Calculated properties

NaPt3O4 (Pm-3n), r2SCAN structure; LAK; ⟨vF⟩: 8.32 ×10⁵ m/s
H2O2 oxidation of the Ge–Ge linkage of GeF3-GeH3 (a molecular model of germanium) in water, 3 further explicit waters, etchant at 1 mol/L, multistep oxidation; ωB97M-V/SMD//B3LYP-D4 (remark: this method missed its lab check; the vibrations don't confirm a saddle); relative free energy ΔG of transition state 2 (Ge–O bond making accompanied by 2 H transfers) at 25 °C with the separated reactants taken as zero: 48.0 kJ/mol